First-principles data

We ran optB88-vdW//r²SCAN+rVV10 on bis(ethylcyclopentadienyl)ruthenium adsorbed on a full inhibitor layer of butylsilane (bound by SiH3(nBu) → SiC4H11* + ½ H2; 6.1 per nm²), less one molecule per cell, on bare (111) face of copper (surface cell area 1.48 nm²) (remark: not checked against measurements) and found that its adsorption energy for molecular (undissociated) adsorption, negative if favorable is -1.12 eV.
We ran transition-state theory on optB88-vdW//r²SCAN+rVV10 on the reaction O-H* + MoCl5 → O-MoCl4* + HCl at a full inhibitor layer of 1,2-ethanedithiol (bound by ethanedithiol + OH* → C2H5S2* + H2O; 2.7 per nm²) on amorphous Al2O3 with 7.2 OH per 100 Å² of surface (cell footprint 1.11 nm², gas pressure set to 10 Pa) (remark: not checked against measurements; an unconfirmed saddle; one patch of a glass that a learned potential made; the slab has a lower form; with estimated vibrations) and found that its decadic logarithm of the rate coefficient in s⁻¹ for reaction out of the adsorbed state at 400 °C is -1.0.
We ran transition-state theory on r²SCAN+rVV10 on the reaction O-H* + HfCl4 → O-HfCl3* + HCl at a full inhibitor layer of butyltrihydroxysilane (bound by Si(nBu)(OH)3 + OH* → SiC4H11O3* + H2O; 4.2 per nm²), less one molecule per cell, on amorphous HfO2 with 6.7 OH per nm² (1.19 nm² cell, gas at 10 Pa) (remark: not checked against measurements; from a constrained structure, not a true saddle; one patch of a glass that a learned potential made; the reference layer relaxed to a lower form; the separated products may be too high; with estimated vibrations) and found that its log10 of the net rate per site in s⁻¹ at 150 °C, ignoring competing reactions is -0.3, its log10 of the net rate per site in s⁻¹ at 250 °C, ignoring competing reactions is 2.1 and its log10 of the net rate per site in s⁻¹ at 350 °C, ignoring competing reactions is 3.2.
When the reaction O-H* + MoO2Cl2 → O-MoO2Cl* + HCl at a full inhibitor layer of phenylphosphonic acid (bound by PhPO3H2 + OH* → PC6H6O3* + H2O; 3.4 per nm²) on amorphous SiO2 with 4.1 OH per 100 Å² of surface (cell footprint 1.45 nm², gas pressure set to 10 Pa) is calculated with transition-state theory on optB88-vdW//r²SCAN+rVV10 (remark: not checked against measurements; a higher saddle may lie on the way; a surface atom is drawn up, over an unknown barrier; an unconfirmed saddle; one patch of a glass that a learned potential made; the slab has a lower form; with estimated vibrations), the decadic logarithm of the rate coefficient in s⁻¹ for reaction out of the adsorbed state at 400 °C is -5.0.